Calculated properties

LC-ωPBE + transition-state theory with a kT/h prefactor predicts that a near-interface Si dangling-bond defect backed by one Si and two O in SiO₂ on Si(110) (1.4 Å into the amorphous SiO2 from interface 1, total charge 0, reaction: Si• + NH3 → Si-NH2 + H) (remark: one path at one site in one model; the released atom ends up bonded, not free; an end point may not be fully relaxed; more than one step, with one saddle converged; not checked against measurements) has a log10 kf (kf in s⁻¹, ZPE-corrected) at 125 °C of 10.8 and a log10 kf (kf in s⁻¹, ZPE-corrected) at 400 °C of 11.9.